DFT results

Hafnium on the antimony site (3-fold site) in stibnite (Sb$_{2}$S$_{3}$) (on 1 of 16 sublattice sites) was studied in PET-OMat-S+D3(BJ) (machine-learned potential), where its substitution energy equals -3.1 eV. Within r2SCAN, iron on the cobalt site in orthorhombic CoUO$_{4}$ [#74] (on 1 of 4 sublattice sites) is found to have a substitution energy of -0.4 eV. Within MACE-MPA-0 (machine-learned potential), phosphorus on the arsenic site in tetragonal Pd$_{5}$VAs [#123] (on 1 of 4 sublattice sites) is found to have a substitution energy of -0.4 eV. Nickel on the ruthenium site in marcasite-type RuN$_{2}$ (on 1 of 8 sublattice sites) was studied in PET-OMat-S (machine-learned potential), where its substitution energy equals 0.0 eV. Within optB88-vdW, Ge substituting for Sn in Ag5InSn [P4/mmm] (1 in 4) (remark: doubtful: it includes the strain energy of another functional's geometry) is found to have a substitution energy of 0.5 eV. Within SevenNet-l3i5+D3(BJ) (machine-learned potential), zinc on the cadmium site (site 3 of 3) in trigonal CdI$_{2}$ [#164] (on 1 of 12 sublattice sites) is found to have a substitution energy of 0.3 eV. Within r²SCAN+SOC, cadmium on the zinc site in cubic ZnCuAs [#216] (on 1 of 8 sublattice sites) is found to have a substitution energy of 0.3 eV. Within PBEsol, gallium on the silicon site in trigonal Ti$_{4}$Si$_{2}$CN [#164] (on 1 of 8 sublattice sites) is found to have a substitution energy of 0.1 eV.